PBEsol gives Al5N7Y2 [R-3m] (keeping the Y2Sc5N7 lattice) an electron band mass of 0.44 m₀.

GLLB-SC predicts that H3Mg3N [Pm-3m] has an electron band mass of 0.49 m₀.

PBEsol gives Bi2ScAlO6 [P4/mmm] (at 1.5 GPa) an electron band mass of 0.16 m₀.

MS2 gives AlN2Y [I41/amd] an electron band mass of 0.34 m₀.

optB88-vdW gives AsI2LuPb [P-6m2] an electron band mass of 1.24 m₀.

PBE predicts that Pb2SSe [C2/m] (remark: doubtful) has an electron band mass of 0.14 m₀.

PBE gives Pb4Nb2O9 [P-3m1] (at 2 GPa) an electron band mass of 0.52 m₀.

Measurements on BaO3Ti (P4mm) find an electron mass of 6.5 m_e (n-type). WC predicts that cubic BaO3Ti [Pm-3m] (+4.5% [001] uniaxial strain) has an electron band mass of 0.60 m₀.

PBEsol gives MgO3Si [Imm2] (Imm2 before geometry optimization) an electron band mass of 0.37 m₀.

PBE+D3 gives anti-Ruddlesden–Popper As2Ca4O [I4/mmm] an electron band mass of 0.26 m₀.

PBE predicts that BeCdSeTe [Pmm2] has an electron band mass of 0.14 m₀.

PBE predicts that O4TiZr [I-4m2] ((001) plane strained biaxially by +2%) has an electron band mass of 0.75 m₀.

PBE predicts that tetragonal HfO2 ((001) biaxial strain, ε_∥ = -1.5%, ε_⊥ = 0) has an electron band mass of 0.89 m₀.

PBEsol gives HfTi3O8 [Pm] (-1% biaxial strain in the (001) plane) an electron band mass of 1.87 m₀.

optB88-vdW gives Cl6SnZr [P-31m] an electron band mass of 2.02 m₀.

LDA predicts that CdO2Sn [P4/nmm] has an electron band mass of 0.47 m₀.

Measurements on unstrained InP (zincblende, F-43m) find an electron mass of 0.077 m_e (300 K). RPBE predicts that zinc-blende InP (+2% [111] uniaxial strain) has an electron band mass of 0.03 m₀.

PBEsol predicts that Ruddlesden-Popper O4Sr2Zr ((001) plane strained biaxially by -3%) (remark: doubtful) has an electron band mass of 0.49 m₀.

In experiments on unstrained ZnSiP2 (I-42d), the electron mass is 0.4 m_e (single crystal). GLLB-SC gives chalcopyrite ZnSiP2 [I-42d] (on the lattice of ZnGeP2) (remark: doubtful) an electron band mass of 0.34 m₀.

r2SCAN predicts that BaO6SrTi2 [P4/mmm] ((110) plane strained biaxially by -1%) has an electron band mass of 0.62 m₀.

r2SCAN+rVV10 predicts that KLaO6Ti2 [Amm2] (+2.4% [001]/[100] shear strain) has an electron band mass of 1.01 m₀.

PBEsol predicts that InGa3P2As2 [Pmm2] has an electron band mass of 0.05 m₀.

RPBE predicts that YAgSeTe [R3m] has an electron band mass of 0.73 m₀.

PBE predicts that La2LuO6Y [Pm] (remark: doubtful) has an electron band mass of 1.69 m₀.

PBE predicts that Ge3N8Si3 [R3] has an electron band mass of 0.36 m₀.

r2SCAN+rVV10 gives AlGaO6Sc2 [Cm] (keeping the In2GaAlO6 lattice) an electron band mass of 0.46 m₀.

PBE gives AlFe2LaO6 [R3] an electron band mass of 2.32 m₀.

PBE predicts that MgZnSi2O6 [R3] has an electron band mass of 0.37 m₀.

PBE gives GaInO7Zn4 [P63/mmc] ((0001) biaxial strain, ε_∥ = +2.4%, ε_⊥ = 0) an electron band mass of 0.15 m₀.

PBE gives O8SnTi3 [C2/m] ((001) biaxial strain, ε_∥ = +2.4%, ε_⊥ = 0) an electron band mass of 0.72 m₀.

r2SCAN predicts that LiH2OCl [Cmcm] (+0.75% biaxial strain in the (100) plane) has an electron band mass of 0.47 m₀.

PBEsol predicts that Cd2Zn6S7Se [Cm] has an electron band mass of 0.15 m₀.